Computed values

| Formula | Space group | Functional | avg. imaginary dielectric constant from band-to-band transitions (800–2500 nm) | Average C_abs/V of a small sphere in water (λ = 700–1350 nm) [μm² per μm³] | Average C_abs/V of a small sphere in water (λ = 400–700 nm) [μm² per μm³] |
|---|---|---|---|---|---|
| Sb5 Te4 | P-3m1 | r2SCAN meta-GGA | 53.2 | 2.1 | 7.9 |